DFT-PBE predicts that BaSrTi2O6 [Fm-3m] has a volume per atom of 12.8 Å³ per atom. PBE+U gives the (100) face of ramsdellite MnO2 (slab thickness = 4.5 Å) (remark: not the ground state) a largest on-site spin moment of 3.186 Bohr magnetons. DFT-r2SCAN predicts that the (001) face of B2CoNi [P21/m] (slab thickness = 16.0 Å) has an avg. NN distance r_NN of 1.923 Å, a separation of the film's two opposite outermost atomic planes of 14.89 Å and a minimum distance between any two atoms of 1.774 Å. DFT-PBEsol predicts that a Pt substitutional on Ni (next to 4 Ga and 8 Ni) in GaNi6Si [P4/mmm] (site fraction 1/24) has a largest on-site spin moment of 0.138 Bohr magnetons. PET-MAD-S 1.6 (machine-learned potential) predicts that a neutral vacancy on the N sublattice (site 2 of 4) in ordered Zr0.5Ti0.5N [Cmmm] (32-atom simulation cell, with respect to the elemental phases) has an E_form of 2.86 eV. DFT (LDA) predicts that S2Ti [P-3m1] has a mean Fermi velocity ⟨v_F⟩ of 3.554 10⁵ m/s. r²SCAN+D4 gives the (311) face of cubic H2La (slab thickness = 10.1 Å) a work function φ of 2.35 eV. optB86b-vdW predicts that ordered NaTa0.5Nb0.5O3 [P4/m] (remark: doubtful: it includes the strain energy of another functional's geometry) has a formation energy per atom of -2.78 eV per atom. PET-OMat-S (machine-learned potential) predicts that the (100) face of FePd3 [Pmmn] (slab thickness = 8.9 Å) has a surface energy per unit area of 1.41 J m⁻². DFT-PBEsol gives the (11-20) face of Al2CS [R3m] (slab thickness = 3.5 Å) a valence band maximum below the vacuum level of 4.94 eV. MACE-MPA-0 (machine-learned potential) gives Y3ScGaInN6 [Cm] a volume per atom of 13.1 Å³ per atom. r²SCAN+D4 gives a 2D slab of ordered Sb2Se1.5Te1.5 [C2/m] (thickness 1 layer) a valence band maximum below the vacuum level of 5.24 eV.